First-principles data

Task: estimate the r2SCAN ΔSCF on r2SCAN+rVV10 geometries result for a C atom (in C12H33HfN4; bonded to 3 H and N; C-N 1.45 Å; one of 3 alike) of reacted Hf(NEtMe)4 (turned into C12H33HfN4 (with H from the slab, on O)) on (0001)-oriented β-Si3N4 with surface concentrations of 6.0 × 10¹⁴ OH/cm² and 6.0 × 10¹⁴ NH/cm² (coverage 0.67 per nm²) (remark: its lab check passed, but had no case like this; the surface is metastable, as it has a lower form; other products may be lower).
Answer: E_B(C 1s) (adsorbate-free surface E_vac = 0, calibrated to one experimental line) 290.90 eV

Task: estimate the r2SCAN ΔSCF on r2SCAN+rVV10 geometries result for a C atom (in C4FeO4; bonded to O and Fe; C-O 1.15 Å, C-Fe 1.79 Å; one of 2 alike) of the adsorbed product of the step Fe(CO)5 → Fe(CO)4* + CO on hydroxylated α-Al2O3(0001) (15.3 bridging OH/nm²) (coverage 0.73 per nm²) (remark: its lab check passed, but had no case like this; the product may have lower forms; less sure, as electrons probably drifted into a level that the hole pulls down).
Answer: E_B(C 1s) (adsorbate-free surface E_vac = 0, calibrated to one experimental line) 291.79 eV